Within r2SCAN on r2SCAN+rVV10 geometries, a freestanding (100)-oriented film of TiO<sub>2</sub> in the α-PbO<sub>2</sub> structure (Pbcn, 5 cation layers thick) (indexed with a = 4.5 Å, b = 5.5 Å, c = 4.9 Å, no adsorbates) (remark: not checked against measurements) is found to have a surface energy γ (mean of both faces) of 1.48 J/m2 and a magnitude of the vacuum potential step across the slab of 0.00 eV. An As<sub>Al</sub> center in alpha-alumina (space group R-3c, No. 167) was studied in DD-RSH-CAM (remark: the host's gap may be too wide), where its charge-state transition level (2-/4-) referenced to the VBM equals 8.69 eV and its charge-state transition level (2-/4-) under the CBM equals 1.29 eV. An In atom (bonded to 5 O; 3.49 Å from the defect) at an O vacancy (charge 0; the missing O was bonded to 1 In and 2 Ga; nearest metals Ga at 1.5 Å, Ga at 1.6 Å, In at 2.3 Å, In at 3.5 Å and Ga at 3.6 Å) in amorphous ternary oxide containing indium and gallium in a mole ratio of 1 to 1 was studied in HSE06 on r2SCAN geometries (remark: such values missed their lab check, which had only other elements; a learned potential made the glass; includes a lasting rearrangement of the glass), where its ¹¹⁵In nuclear quadrupole coupling constant (C_Q) equals -360 MHz. Within rev-vdW-DF2//r2SCAN+rVV10, MoF6 adsorbed on a full inhibitor layer of butanethiol (bound by BuSH → C4H9S* + ½ H2; 5.6 per nm²) on pristine (100) surface of TiN (slab cell with a surface area of 1.78 nm²) (remark: not checked against measurements; its electronic state is in doubt; the adsorbed precursor is ionized, so this holds only at about one per cell; the reference layer relaxed to a lower form) is found to have a molecular adsorption energy (negative if bound) of -0.74 eV. P<sub>Si</sub>–Zr<sub>Si</sub> in α-quartz silica (q = +1, point group C1) was studied in r2SCAN meta-GGA, where its mean P–O distance (defect P to 4 O neighbours) equals 1.531 Å and its net integrated spin magnetization equals 0 μB. a freestanding (011)-oriented monoclinic HfO<sub>2</sub> (P21/c) thin film with a thickness of 6 cation layers (nothing adsorbed on either face) was studied in r2SCAN+rVV10 (remark: not checked against measurements), where its ECoN in cation layer 1 from the surface (mean of both sides) equals 5.3, its ECoN in cation layer 2 from the surface (mean of both sides) equals 6.5 and its ECoN in cation layer 3 from the surface (mean of both sides) equals 6.8. Within DFT (PBEsol), La2BiN (space group P4/nmm) (r2SCAN structure) (remark: without dispersion, so weakly bound layers or chains may lie too far apart; it has a gap, or nearly one, in some functional, so may be no metal) is found to have a Fermi velocity averaged over the Fermi surface of 2.89 ×10⁵ m/s. Within r2SCAN ΔSCF, a Zn atom (neighbours O at 2.00, 2.05, 2.12, 2.19 and 2.33 Å; H at 1.67 Å; nearest metal Ga at 2.82 Å; 1.67 Å from the defect) at interstitial H (charge -1; as H on metal; nearest metals Zn at 1.7 Å, Ga at 1.8 Å, Zn at 2.2 Å, Ga at 2.9 Å and Ga at 3.1 Å) in amorphous InGaZnO4 of low density (5.53 g/cm³) (remark: not checked against measurements; a learned potential made the glass; usually not the lowest form at this charge; without the cell's charged background, about 0.2 eV higher per unit of positive charge) is found to have a zinc 2p core-level binding energy minus its mean value in the film without defects of -0.50 eV.